Computed values

r²SCAN gives a neutral Ba interstitial (Ba_i) in barium titanium indium oxide (Ba3Ti2InO9) (space group P-3m1) (30-atom cell) a maximum host-atom displacement Δr_max of 0.806 angstrom.
r²SCAN predicts that a neutral He interstitial (He_i) in Fe15Co intermetallic (space group Pm-3m) (32-atom cell) has a maximum host-atom displacement Δr_max of 0.184 angstrom.
r²SCAN gives a neutral Bi interstitial in CuHf2Bi3 (space group P-4m2) (24-atom cell) a maximum host-atom displacement Δr_max of 3.579 angstrom.
r²SCAN gives a neutral Te vacancy (V_Te) in sodium gold lead telluride (NaAuPbTe2) (space group P-1) (30-atom cell) a maximum host-atom displacement Δr_max of 1.391 angstrom.
r²SCAN predicts that a neutral Ca interstitial (Ca_i) in Ca3Au2Ga7 intermetallic (space group C2/m) (36-atom cell) has a maximum host-atom displacement Δr_max of 2.751 angstrom.
r²SCAN gives a neutral Ar interstitial (Ar_i) in magnesium silver zinc selenide (MgAgZn2Se4) (space group I-42m) (32-atom cell) a maximum host-atom displacement Δr_max of 2.232 angstrom.
r²SCAN predicts that a neutral Sc interstitial (Sc_i) in scandium(III) telluride (Sc2Te3) (space group C2/m) (30-atom cell) has a maximum host-atom displacement Δr_max of 0.061 angstrom.
r²SCAN gives a neutral H interstitial (H_i) in YPd7 intermetallic (space group Fm-3m) (32-atom cell) a maximum host-atom displacement Δr_max of 0.019 angstrom.